First-principles data

| crystal | symmetry | method | remark | formation energy [eV per atom] |
|---|---|---|---|---|
| TiV3Mo4Pd4 | I4mm | vdW-DF2 | doubtful: it includes the strain energy of another functional's geometry | -0.1 |